{"formula": "La₂Rh₄GaSn₃ intermetallic", "sg": "P4̄m2", "xc": "DFT (r2SCAN)", "electron occupation of the 4s subshell per gallium atom": 1.2, "band center ε_4s − EF of occupied Ga states [eV]": -6.48, "electron occupation of the 4p subshell per gallium atom": 2.0, "band center ε_4p − EF of occupied Ga states [eV]": -2.86, "electron occupation of the 5s subshell per tin atom": 1.3, "band center ε_5s − EF of occupied Sn states [eV]": -7.97}